{"formula": "SnPF₇", "sg": "No. 1", "case": "F-site O (O(F)), site 1a: 0.03 0.95 0.43", "xc": "DD-RSH-CAM", "transition level above valence band (+1/0) [eV]": 2.45, "transition level below conduction band (+1/0) [eV]": 5.95, "transition level above valence band (0/-1) [eV]": 2.76, "transition level below conduction band (0/-1) [eV]": 5.64}
{"formula": "W₃In₂O₁₂(100)", "sg": "No. 60", "case": "outermost layer O, subsurface O and WO", "xc": "r²SCAN", "surface energy [J/m2]": 0.41}
{"formula": "CaSrNF", "sg": "No. 160", "case": "Ca-site Nd (Nd(Ca))", "xc": "r2SCAN with HSE06 band edges", "remark": "4f levels left out", "transition level above valence band (+1/0) [eV]": 2.64, "transition level below conduction band (+1/0) [eV]": 0.21}
{"formula": "1:2 ordered perovskite Ta₂MgBa₃O₉", "case": "Mg on the Ba site (Mg(Ba)), site 1a: 0 0 0", "xc": "r2SCAN with HSE06 band edges", "zero phonon line (electron capture at charge +1) [eV]": 4.10, "relaxation energy (electron capture at charge +1) [eV]": 1.26, "mean phonon energy (electron capture at charge +1) [meV]": 53, "lower bound on the Huang Rhys factor (electron capture at charge +1)": 23.8, "classical barrier to nonradiative capture (electron capture at charge +1) [eV]": 1.61, "emission peak if radiative (electron capture at charge +1) [eV]": 2.85}
{"formula": "VHfCl₆", "sg": "No. 163", "xc": "r2SCAN+U+rVV10", "exfoliation energy [meV/Å²]": 12.3, "exfoliation energy [meV/atom]": 51, "layer ionisation energy [eV]": 6.22}
{"formula": "paralstonite BaCaC₂O₆", "case": "O-site N (N(O)), on the 6g position, fractional coordinates 0.19, 0.51, 0.64", "xc": "r2SCAN with HSE06 band edges", "remark": "further charges may be stable", "emission width at 300 K (electron capture at charge 0) [eV]": 0.84}
{"formula": "BS₂(001)", "sg": "No. 14", "case": "outermost layer BS₂, subsurface BS₂", "xc": "r2SCAN+rVV10", "tensile surface stress averaged over directions [N/m]": 0.0}
{"formula": "monoclinic Ga₂O₃", "case": "H in an interstitial position paired with an O-site vacancy (Hᵢ–V(O))", "xc": "HSE", "remark": "the atom fills the vacancy; shallow levels aren't counted", "lowest stable charge [e]": 1}